First-principles data

At the r2SCAN+rVV10 level, Cu2MnSnTe3S (space group No. 8) shows an rms vibrational amplitude of copper along a single axis at T = 0 K of 0.054 Å, an rms vibrational amplitude of manganese along a single axis at T = 0 K of 0.052 Å, an rms vibrational amplitude of tin along a single axis at T = 0 K of 0.040 Å, an rms vibrational amplitude of tellurium along a single axis at T = 0 K of 0.041 Å and an rms vibrational amplitude of sulfur along a single axis at T = 0 K of 0.053 Å.
According to HSE06 + spin-orbit coupling, n-type conduction in 6H-cadmium(II) iodide (space group No. 156) has a thermopower at room temperature for a doping level of 1e+18 cm⁻³ of -517 μV/K, a thermopower at room temperature for a doping level of 1e+19 cm⁻³ of -321 μV/K, a thermopower at room temperature for a doping level of 1e+20 cm⁻³ of -138 μV/K and a thermopower at room temperature for a doping level of 1e+21 cm⁻³ of -41 μV/K.
At the DFT (r2SCAN) level, the 193Ir Mössbauer effect in V14CrIr (space group No. 65) shows a QS(Ir) of 0.54 mm/s, a zz component of the Ir electric-field-gradient tensor in its principal axis system of 3.13 ×10²¹ V/m² and an EFG asymmetry parameter η at the Ir site of 0.89.
According to r2SCAN + spin-orbit coupling, ZrCo8Zn3 (space group No. 156) has a MCA constant of 1.26 MJ/m³, a magnetic anisotropy ΔE of 0.15 meV per magnetic atom, a magnetocrystalline anisotropy field μ₀H_A of 3.3 T, a magnetic hardness parameter √(K/(μ₀M_s²)) of 1.31 and a theoretical maximum energy product of 183 kJ/m³.
According to r2SCAN + spin-orbit coupling, pyrite-type manganese diselenide (space group No. 205) has a mL(Mn) with spins along the c direction of 0.015 μB, a mL(Se) with spins along the c direction of -0.001 μB, an orbital magnetic moment of manganese with spins along the b axis of 0.013 μB and an orbital magnetic moment of selenium with spins along the b axis of -0.003 μB.
At the DFT (r2SCAN) level, Y2Mo3O12 (yttrium molybdate) (space group No. 32) (for T = 300 K) shows a percent 4-phonon contribution to τ⁻¹ of heat-carrying phonons of 7 and a percentage contribution of tunneling to thermal conductivity of 46.
According to r2SCAN + spin-orbit coupling, Ni4IrCu3 (space group No. 13) has a MCA constant of 2.64 MJ/m³, a magnetic anisotropy ΔE of 0.30 meV per magnetic atom, a magnetocrystalline anisotropy field μ₀H_A of 17 T, a magnetic hardness parameter √(K/(μ₀M_s²)) of 4.71 and a theoretical maximum energy product of 30 kJ/m³.
According to r2SCAN+rVV10 with HSE06 band edges, a Gd-for-Ba substitution (GdBa) in Ba4Bi2O (space group No. 107) (4b lattice site, (x, y, z) = (0, 0.5, 0.16), growth limit where this defect forms most easily) (remark: further charges may be stable) has a formation energy (EF = Eg/2) of 0.42 eV.
At the r2SCAN+U level, Sr2AlMoO6 (space group No. 139) shows an rms vibrational amplitude of strontium along a single axis at T = 298 K of 0.077 Å, an rms vibrational amplitude of aluminum along a single axis at T = 298 K of 0.058 Å, an rms vibrational amplitude of molybdenum along a single axis at T = 298 K of 0.051 Å and an rms vibrational amplitude of oxygen along a single axis at T = 298 K of 0.084 Å.
According to r2SCAN+rVV10 shifted to the HSE06 gap, C36H26Cl2N2O8 (space group P-1) has an Abbe number of 6.5.
At the DFT (r2SCAN) level, Li4CrOsO6 (space group No. 5) shows an antiferromagnetic transition temperature of 134 K, a mean-field estimate of the ordering temperature of 264 K, a Weiss constant θ of -268 K, an energy span of the magnon dispersion of 49 meV and a spin-wave velocity along the fastest direction of 16 km s⁻¹.
At the DFT (r2SCAN) level, Ba3Sr2Ga2 (space group No. 12) shows a zz component of the Sr electric-field-gradient tensor in its principal axis system of 3.14 ×10²¹ V/m², an EFG asymmetry parameter η at the Sr site of 0.14, a Sr quadrupolar coupling magnitude of 23.2 MHz, a highest pure quadrupole resonance frequency of strontium of 3.86 MHz, a zz component of the Ga electric-field-gradient tensor in its principal axis system of 7.20 ×10²¹ V/m² and an EFG asymmetry parameter η at the Ga site of 0.66.
According to DFT (r2SCAN), SrLaSi2 (space group No. 63) has a zz component of the Sr electric-field-gradient tensor in its principal axis system of -2.13 ×10²¹ V/m², an EFG asymmetry parameter η at the Sr site of 0.06, a Sr quadrupolar coupling magnitude of 15.7 MHz, a highest pure quadrupole resonance frequency of strontium of 2.62 MHz, a zz component of the La electric-field-gradient tensor in its principal axis system of 11.7 ×10²¹ V/m² and an EFG asymmetry parameter η at the La site of 0.17.
According to r2SCAN+rVV10, lanthanum scandate (010) (orthorhombic perovskite type) covered by lanthanum (001) (remark: this method failed a lab check: a work of adhesion's change between two substrates) has an ideal work of separation (W_sep) of 1.50 J m⁻², a work of adhesion (lesser of the work of separation and twice the metal surface energy) of 1.50 J m⁻² and a Young–Dupré contact angle of 37 deg.
According to DFT (r2SCAN), skutterudite iridium triantimonide (for T = 300 K) has a cutoff frequency for 50% of the phonon heat transport in 100 nm grains of 66 1/cm and a cutoff frequency for 90% of the phonon heat transport in 100 nm grains of 141 1/cm.
At the r2SCAN+rVV10 level, AgOCN (space group P21/m) shows an rms displacement of Ag along the a axis at 298 K of 0.230 Å, a root mean square displacement (RMSD) of Ag along the crystallographic b axis at 298 K of 0.178 Å, a root mean square atomic displacement (Ag, ∥ c, 298 K) of 0.185 Å, an rms displacement of C along the a axis at 298 K of 0.168 Å, a root mean square displacement (RMSD) of C along the crystallographic b axis at 298 K of 0.165 Å and a root mean square atomic displacement (C, ∥ c, 298 K) of 0.171 Å.
According to r2SCAN+rVV10, a Fd-3m bismuth ruthenate (110)/P-4m2 InGaAs2 (100) [zincblende (110)] junction has an interfacial dipole of -0.12 eV.
According to r2SCAN+rVV10, TlAuI2Br6 (space group No. 2) has an EFG asymmetry parameter η at the Tl site of 0.18, a zz component of the Au electric-field-gradient tensor in its principal axis system of -5.04 ×10²¹ V/m², an EFG asymmetry parameter η at the Au site of 0.39, an Au quadrupolar coupling magnitude of 66.7 MHz and a highest pure quadrupole resonance frequency of gold of 34.2 MHz.
According to DFT (r2SCAN), Lu3W deposited on a-SiO2 (remark: a learned potential made the glass; the effective work function missed its lab check) has an unrelaxed work of separation of 2.784 J m⁻².
At the HSE06 + spin-orbit coupling level, Bi2Sn2Se5 (space group P-3m1) shows an intrinsic a-axis thermopower at room temperature of -5 μV/K and an intrinsic a-axis thermopower at 900 K of 44 μV/K.
According to r2SCAN+rVV10, Ag2U3S8 (space group No. 12) has a per-atom electron population of the occupied Ag(4d) states of 9.8, a silver 4d band centre (filled states only, valence band top at zero) of -3.54 eV, a per-atom electron population of the occupied U(6d) states of 2.5, a per-atom electron population of the occupied U(5f) states of 2.8, a uranium 5f band centre (filled states only, valence band top at zero) of -1.29 eV and a per-atom electron population of the occupied S(3p) states of 4.4.
At the r2SCAN with HSE06 band edges level, a native In interstitial (In_i) in InSbO4 (indium antimonate) (space group No. 14) (growth conditions most conducive to defect formation) (remark: further charges may be stable) shows a formation energy at the VBM for charge state +1 of 1.08 eV.
At the DFT (r2SCAN) level, PdPt8Al2 (space group No. 12) shows an EFG asymmetry parameter η at the Pd site of 0.77.
According to DFT (r2SCAN), Pt2Au (space group No. 164) has a zz component of the Pt electric-field-gradient tensor in its principal axis system of -6.05 ×10²¹ V/m², an EFG asymmetry parameter η at the Pt site of 0.00, a zz component of the Au electric-field-gradient tensor in its principal axis system of -2.04 ×10²¹ V/m², an EFG asymmetry parameter η at the Au site of 0.00, an Au quadrupolar coupling magnitude of 26.9 MHz and a highest pure quadrupole resonance frequency of gold of 13.5 MHz.